DFT results

Within DFT (LDA), NbMoS3Se in Pm is found to have a density of electronic states g(E) within roughly 0.2 eV on either side of the Fermi level of 0.588 states/eV per atom.

A thin (10-11)-oriented layer of Sr4In2Ga (about 14 Å thick (on the ordered crystal's own axes)) was studied in optB88-vdW, where its density of electronic states g(E) within roughly 0.2 eV on either side of the Fermi level equals 0.909 states/eV per atom.

Within DFT (LDA), Bi(Sb) in alpha-MgAgSb (1 in 8) is found to have a density of electronic states g(E) within roughly 0.4 eV on either side of the Fermi level of 0.142 states/eV per atom.

A thin (100)-oriented layer of CaPdNiP2 (about 8 Å thick, with Sr for the outermost Ca) was studied in DFT-PBEsol, where its electron work function equals 3.55 eV.

Ni5SnSe2 in I4/mmm was studied in DFT-HSE06, where its density of electronic states g(E) within roughly 0.2 eV on either side of the Fermi level equals 0.426 states/eV per atom.

Within DFT-HSE06, a thin (100)-oriented layer of BaCoNiP2 (about 8 Å thick, with Sr for the outermost Ba) is found to have an electron work function of 3.87 eV.

Within DFT-PBEsol, Ga(Si) in ordered CaGe0.5Si0.5N2 in I-4 (1 in 4) is found to have a substitution energy E_sub of 3.85 eV.

Ba2PbSc4O9 in R-3m was studied in DFT-r2SCAN, where its E_f equals -3.27 eV atom⁻¹.